Q: What does r2SCAN + SOC give for BaNiO3-type barium titanium selenide (r²SCAN geometry) (remark: without dispersion, so weakly bound layers or chains may lie too far apart)?
A: The ρλ along the a axis at constant λ is 169 ×10⁻¹⁶ Ω m², the ρλ along the c axis at constant λ is 63.0 ×10⁻¹⁶ Ω m² and the ρ·λ (constant-MFP model, with ρ taken as 3/Tr σ) is 108 ×10⁻¹⁶ Ω m².